According to r²SCAN, Al8SiCN4S2 [Amm2, No. 38] has an atomic volume of 13.8 Å³/atom. At the GGA-PBEsol level, neutral antisite Pd on the Ni sublattice (Pd_Ni) in PdNiIn2 [Fm-3m, No. 225] (pure-element reservoirs, 32-atom supercell) shows an E_f of -0.88 eV. At the vdW-DF3-opt2 level, the (100) face of BaSr2Pd2 [Cmc21, No. 36] (d_slab = 6.7 Å) shows a workfunction of 2.77 eV. According to r²SCAN, S substituting for O (S_O) (site 2 of 3) in Sr2MnGe2O7 melilite (1 out of 28) has a substitution energy E_sub of 2.08 eV.